ZrHg$_3$SiTe [P4/nmm, #129] was studied in r2SCAN meta-GGA, where its ρ$_{calc}$ equals 9.41 g cm⁻³, its decomposition energy ΔE$_d$ (compound minus competing phases) equals 3 meV/atom, its atomisation energy per atom equals 2.78 eV per atom and its DOS at the Fermi level equals 0.19 per eV per atom. Within r2SCAN meta-GGA, Hg$_2$SnSe$_4$ [Pmn2$_1$, #31] is found to have a r2SCAN starting-point direct band gap of 0.78 eV. Within r2SCAN meta-GGA, SrPd2Ga [P63/mmc] is found to have a width of the hyperbolic energy window of 0.00 eV, a CIE 1976 a,b chroma of 6, a CIELAB lightness of 76, an a* (CIE 1976 L*a*b*) of 0.00, a b* of 6 and a smallest principal plasma frequency ħω_p of 3.22 eV. Within r2SCAN with independent particles and HSE06's gap, where absorption reaches 1 per μm, triclinic MoTiHg3O2F8 [P1] (remark: by direct transitions alone, 0.11 eV above the indirect gap) is found to have a photon energy at α = 1 × 10⁴ cm⁻¹ of 3.42 eV.